[AM05] Mg4TiIn (Amm2) (remark: doubtful: it includes the strain energy of another functional's geometry): ΔH_mix relative to Ti5In (Amm2) and Mg5In (Amm2) = 129 meV/atom